* Zr2TaC3 (space group I4/mmm, #139): PBE theoretical band gap 0.00 eV
* Rb2TlSbCl6 (space group Fm-3m, #225): HSE06 theoretical band gap 1.76 eV
* orthorhombic calcium chloride (space group Pnnm, #58): PBEsol (remark: without LO-TO splitting) highest phonon wavenumber at q = 0 (without LO–TO splitting) 246 cm-1
* PdCuSn2 (space group Pnnm, #58): PBEsol mean atomic volume 19.0 Å^3/atom
* B2NAs (space group P-4m2, #115), under biaxial strain of -1% in the (110) plane: GFN1-xTB (tight binding) lowest zone-centre optic mode frequency (negative when imaginary) 308.0 cm-1
* Zr2GeSiO8 (space group I-4, #82): PBE a 4.844 angstrom, c 10.66 angstrom, calculated density 5.459 g/cm3, average nearest-neighbor distance 1.801 angstrom, shortest center-to-vertex distance in the Zr coordination polyhedron 2.122 angstrom, longest Zr–neighbour distance in the first coordination sphere 2.340 angstrom
* Cu6AlSn (space group Pmm2): optB88-vdW density of states within about 0.2 eV of the Fermi energy 0.294 states/eV per atom
* Al4PSbAs2 (space group I-4, #82), under biaxial strain of +1.6% in the (001) plane: PBEsol (001) out-of-plane strain -1.676 %